DFT results

Within r²SCAN, Ca3Cu2Zn9 [Immm] is found to have a reflectance at a wavelength of 450 nm of 61 %, a reflectance at a wavelength of 550 nm of 72 %, a reflectance at a wavelength of 633 nm of 74 % and a reflectance at a wavelength of 650 nm of 75 %.

Within r²SCAN, Y3Ir2PtIn3 [P-62m] is found to have a reflectance at a wavelength of 450 nm of 53 %, a reflectance at a wavelength of 550 nm of 45 %, a reflectance at a wavelength of 633 nm of 45 % and a reflectance at a wavelength of 650 nm of 49 %.